crystal	space group	functional	bulk modulus B [GPa]
Ru2Co2CuAl5	P4/mmm	PBEsol	185